With harmonic transition-state theory on rev-vdW-DF2, we obtain for the reaction Hf(MeCp)2(NH3)* → Hf(MeCp)(NH3)* + (MeCp)* on Hf/N-terminated HfN(100) (remark: this method missed its lab check on barriers) a log10 of the forward rate coefficient in s⁻¹ at 200 °C of 7.4, a log10 of the forward rate coefficient in s⁻¹ at 300 °C of 8.7, a log10 of the forward rate coefficient in s⁻¹ at 400 °C of 9.6 and a log10 kb (s⁻¹ per site, unit coverages) at 300 °C of 1.1.
Calculations on a surface Ru atom (bonded to 9 Ru, and to Si of the adsorbate; 1.2 Å below the adsorbate-free surface's top heavy atom) beside reacted SiMeCl3 (split into CH3ClSi (on O and Ru) and 2 × Cl (on Ru)) on (2×2)-O/Ru(0001) (0.25 ML, hcp hollow) (at a coverage of 0.99/nm²) with r2SCAN on r2SCAN+rVV10 geometries (remark: other products may be lower) yield a Bader atomic charge q(Ru) in the electronic ground state of -0.32 e and a Bader charge on core-ionised Ru, counting the hole's positive charge of -0.62 e.
With RPBE on rescaled r2SCAN geometries, we obtain for a freestanding 1.9 nm thick membrane with (10-10) surface orientation, made of Pt2Al3 (P-3m1) (16 atomic layers, symmetric Al termination) (remark: not checked against measurements) an energy ΔE above the bulk crystal at T = 0 K with Al metal as the reservoir for atoms in excess of stoichiometry of 0.123 eV atom⁻¹ and an excess energy per unit nominal surface area at 0 K with metallic aluminum as the reference for surplus atoms of 1.15 J/m².
With G0W0@ωB97X-D3(BJ)//ωB97X-D3(BJ), we obtain for gaseous AlMe3(thf) (name: trimethyl(tetrahydrofuran)aluminium) a binding energy of occupied level 1, counted from the highest, with levels of like energy grouped of 9.1 eV.